DD-RSH-CAM run on YAl3N4 (yttrium aluminum nitride) [Cm], Ag substituting for Y (AgY), ordered alloy finished: r_min(Ag–N), charge state q = +2 = 2.05 Å, magnitude of the Ag displacement from its lattice site for defect charge +2 = 0.71 Å, r_min(Ag–N), charge state q = 0 = 2.12 Å, magnitude of the Ag displacement from its lattice site for defect charge 0 = 0.13 Å, r_min(Ag–N), charge state q = -1 = 2.13 Å, magnitude of the Ag displacement from its lattice site for defect charge -1 = 0.12 Å
DD-RSH-CAM run on c-BN, Ag interstitial (Ag_{i}) finished: r_min(Ag–N), charge state q = +3 = 1.86 Å, r_min(Ag–N), charge state q = +2 = 1.83 Å